According to r2SCAN meta-GGA, titanium trialuminide [I4/mmm] (D0₂₂-type, tensile strain along [100] with all other stress components relaxed) (remark: not checked against measurements) has an engineering tensile strain at the peak stress of 12.5 %.